Compound	System	Method	Remark	Result
amorphous In-Ga-Zn oxide (In:Ga:Zn = 1:1:4)	O atom (bonded to 1 In and 3 Zn at 1.96 to 2.22 Å), defect-free, quenched sample 2	r2SCAN with semicore states	such values missed their lab check; a learned potential made the glass	¹⁷O C_Q -2.94 MHz
ferroelectric orthorhombic ZrO2	point defect Ta_Zr	DFT (r2SCAN)	-	net atomic charge of Ta from Bader analysis, defect charge state +1 3.05 e; net atomic charge of Ta from Bader analysis, defect charge state 0 2.70 e; net atomic charge of Ta from Bader analysis, defect charge state -1 2.36 e
TiN(100) (clean surface)	surface Ti atom (bonded to 5 N, and to C of the adsorbate; 0.1 Å below the adsorbate-free surface's top heavy atom) beside intact adsorbed AlEt3, surface coverage 0.86 nm⁻²	RPBE ΔSCF on r2SCAN+rVV10 geometries	its lab check passed, but had no case like this	Ti 2p3/2 core-level shift with respect to the substrate line 0.03 eV
transition state of carbon in-diffusion at the (111) surface of rhodium	1.8 C/nm², most stable surface site ↔ most stable subsurface site within the top 2.15 Å	rev-vdW-DF2	-	vertical position of C above the clean surface's outermost atoms 0.44 Å; closest carbon–rhodium contact distance 1.79 Å; partial charge on C from Bader analysis -0.37 e
gaseous Mo(EtCp)(NO)	name: (ethylcyclopentadienyl)(nitrosyl)molybdenum	ωB97M-V without VV10//ωB97X-D3(BJ)	not checked against measurements; a ground state's spin is unsure	static electronic polarizability (α_xx + α_yy + α_zz)/3 20.3 Å³
(0001)-oriented 4H-SiC in which every outermost silicon atom carries one hydrogen atom	etch step (*C)2SiH2 + H(g) → (*C)SiH2• + *CH (H• breaking the Si-C back bond, from the C side; once the site has reacted with 1 H2), simulation cell of 0.98 nm²	r2SCAN+rVV10	on the hexagonally stacked one of this polytype's two terraces	computed thin-slab energy gap before the reaction step, taking surface states into account 2.79 eV
gaseous Ru(cod)(CO)	name: carbonyl(1,5-cyclooctadiene)ruthenium	binary-encounter-Bethe (BEB) theory on Hartree-Fock orbitals with an ωB97M-V threshold	not checked against measurements; Hartree-Fock's electronic state may differ from DFT's	electron-impact TICS at 8 eV 0.304 Å²; electron-impact TICS at 10 eV 1.09 Å²; electron-impact TICS at 12 eV 2.60 Å²; electron-impact TICS at 15 eV 5.44 Å²; electron-impact TICS at 20 eV 11.0 Å²; electron-impact TICS at 30 eV 19.6 Å²
NEt3 adsorbed on Si0.5Ge0.5(100)-(2×1), with one H on each dimer atom	coverage 0.82 per nm², intact	r2SCAN+rVV10	one random arrangement of the alloy	slab deformation energy 0.00 eV; energy cost of distorting the adsorbate from its free geometry to its adsorbed geometry 0.02 eV; interaction energy between the distorted adsorbate and distorted surface -0.43 eV; nonlocal correlation contribution to the adsorption energy (dispersion) -0.33 eV
a-InGaZnO4 (cooling rate 270 K/ps)	In atom (neighbours O at 2.13, 2.13, 2.20 and 2.30 Å; H at 1.72 Å; nearest metal Zn at 3.19 Å; 1.72 Å from the defect) at interstitial H (charge -1; as H on metal; nearest metals In at 1.7 Å, Zn at 3.0 Å, Ga at 3.2 Å, Zn at 3.4 Å and Zn at 3.5 Å)	r2SCAN ΔSCF	not checked against measurements; a learned potential made the glass; usually not the lowest form at this charge; without the cell's charged background, about 0.2 eV higher per unit of positive charge	In 3d core-level binding energy shift relative to the In average in the defect-free film -0.09 eV
gaseous ZrI	name: zirconium monoiodide	B2GP-PLYP-D3(BJ)//ωB97X-D3(BJ)	not checked against measurements; a ground state's spin is unsure	first adiabatic ionization energy 6.35 eV
amorphous In-Zn-O with In:Zn = 1:2	O atom (of a hydroxyl; neighbours Zn at 2.03 Å (which has 4 O), In at 2.20 Å (6 O); H at 0.985 Å; 0.99 Å from the defect) at interstitial H (charge -1; as a hydroxyl; nearest metals Zn at 2.4 Å, In at 2.4 Å, In at 2.8 Å, Zn at 3.0 Å and In at 3.0 Å)	HSE06 on r2SCAN geometries	such values missed their lab check; a learned potential made the glass; it may ionize in a larger cell; metals trap two of the electrons, and in HSE06 such forms are almost never as stable as charge +1; the sign means little, as η is near 1	¹⁷O C_Q 6.02 MHz; quadrupole asymmetry parameter η 0.89
amorphous In-Zn-O with In:Zn = 1:1	In atom (bonded to 6 O at 2.17 to 2.28 Å), quenched, defect-free, sample ID 2	DFT (r2SCAN)	such values missed their lab check, which had only other elements; a learned potential made the glass	¹¹⁵In nuclear quadrupole coupling constant (C_Q) -141 MHz; quadrupole asymmetry parameter η 0.56
bare tungsten(110)	reaction Mo(MeCp)(CO)2(NO) → O* + C8H7MoNO2* (Mo(MeCp)(CO)2(NO) = dicarbonyl(methylcyclopentadienyl)(nitrosyl)molybdenum) at a full inhibitor layer of butanethiol (bound by BuSH → C4H9* + S* + ½ H2; 2.7 per nm²), less one molecule per cell,, surface cell area 1.48 nm², p = 10 Pa	transition-state theory on rev-vdW-DF2//r2SCAN+rVV10	not checked against measurements; an upper limit; other bonds change too; with estimated vibrations	log10(net TOF / s⁻¹) at 150 °C, without competing reactions 4.2; log10(net TOF / s⁻¹) at 250 °C, without competing reactions 4.2; log10(net TOF / s⁻¹) at 350 °C, without competing reactions 4.1
zircon-type HfSiO4	(V_Si + V_O) complex, charge -1, spin 1/2, about C1 symmetry, nucleus: O with 2 Hf at 1.92 to 1.99 Å, 2.58 Å from the atom with the most spin	hybrid DFT (HSE06)	this charge is never the stable one	isotropic hyperfine parameter a for ¹⁷O -10.3 MHz; anisotropic ¹⁷O hyperfine coupling constant b (A∥ = a + 2b) -3.95 MHz; nuclear quadrupole coupling constant of ¹⁷O 1.84 MHz; η 0.19; net spin within the atom's Voronoi cell 0.020 electrons; s-projected spin magnetization within the atom's PAW sphere 0.001 electrons
rutile-structured TiO2 with 2 aluminum substituted for titanium and 1 missing oxygen atom per 8 formula units	most energetically favorable configuration examined, (101) film epitaxially constrained to the RuO2 lattice, symmetry P1, ideal rutile parent-cell axes	PBEsol on r2SCAN+rVV10 geometries	not checked against measurements	mean Z*_aa(Al) 3.48 e; mean Born charge of aluminum in the b direction 3.41 e; mean Born effective charge Z*_cc of Al 3.50 e; mean Z*_aa(Ti) 5.31 e; mean Born charge of titanium in the b direction 5.17 e; mean Born effective charge Z*_cc of Ti 6.39 e
clean (0001) surface of Co	reaction MoOCl4 → MoOCl3* + Cl* (dissociative adsorption), A = 0.84 nm² per surface cell	RPBE//r2SCAN+rVV10	not checked against measurements	E_ads before reaction (negative = bound) -1.31 eV; reaction energy from separated reactants to product -1.64 eV; reaction energy relative to the separated reactants, product at the best site found -1.62 eV
Ti–Sr pair (neutral atoms, isolated)	spin-polarized (unrestricted), lowest state found	scalar-relativistic LDA	unlike r2SCAN's	excess of α over β electrons at an interatomic distance of 0.3 Å 2
MoO(NH2)(OH)* decomposition to MoO(NH)(OH)* + H* over Mo/N-terminated β-Mo2N(001)	-	rev-vdW-DF2	this method missed its lab check; the program warned about an electronic state	forward activation barrier from the adsorbed reactant 1.41 eV
Ruddlesden-Popper-type Sr2TiO4 with lead substituting for 2 of the strontium atoms in 4 formula units	lowest arrangement found, stress-free, space group P-1, the ideal Ruddlesden-Popper cell's axes a ≤ b	DFT (LDA)	not checked against measurements	a 3.840 Å; b-axis lattice constant 3.857 Å; c-axis lattice constant 12.460 Å; formula-unit volume 92.26 Å³; ⟨B–X–B⟩ angle (B = octahedral cation, X = bridging anion) 176.0 °; maximum deviation from 90° of the angles between lattice vectors 1.4 °
Si-terminated ZrSi2(021) with one Si atom in the surface plane replaced by Ge	axes c < a < b	rev-vdW-DF2	this method missed its lab check on pure metals	E_sub (Ge replacing Si, solid Ge and Si as references) -0.30 eV; segregation energy ΔE_seg referenced to a like site 5.6 Å beneath the surface (negative values favour this site) -0.45 eV
gas-phase reaction Zn(Me-amd)2 + H2O → Zn(OH)(Me-amd) + HMe-amd	Me-amd: N,N'-dimethylacetamidinato	ωB97M(2)//PBE0-D3(BJ)	not checked against measurements	molar enthalpy of reaction, Δ_rH_m, at 298 K 38.8 kJ mol⁻¹
a-Si3N4 with 4.3 NH2 sites and 4.3 NH sites per nm² of surface	surface N atom (bonded to H and 2 Si; donating an H bond to N; 1.7 Å below the adsorbate-free surface's top heavy atom) beside reacted CF3COOH (split into C2F3O2 (on Si) and H (on N)), surface coverage 0.86 nm⁻²	HSE06 ΔSCF on r2SCAN+rVV10 geometries	its lab check passed, but had no case like this; one small patch, and a learned potential made the glass; the surface is metastable, as it has a lower form; other products may be lower	N 1s binding energy (referenced to the vacuum level of the adsorbate-free surface, calibrated to one measured line) 401.62 eV; N 1s core-level shift with respect to the substrate line 0.54 eV
N-Ga3 dangling bond near the polar Al0.25Ga0.75N/Si3N4 interfaces	0.9 Å into the Al0.25Ga0.75N from interface 2, the N face, (000-1), of Al0.25Ga0.75N against Si3N4, total charge 0, reaction: N-H + H′2 → N-H′ + HH′	r2SCAN+rVV10	one path at one site in one model; an end point may not be fully relaxed; not checked against measurements	IS energy vs. isolated neutral passivated site + H2(g) 0.72 eV
antipolar Pbca phase of HfO2 with 6.25% Si substitution on the cation sublattice	fully relaxed, single Hf30Si2O64 SQS	HSE06 on r2SCAN+rVV10 geometries	not checked against measurements	energy above the polar orthorhombic phase (Pca2_1) 23.6 meV per formula unit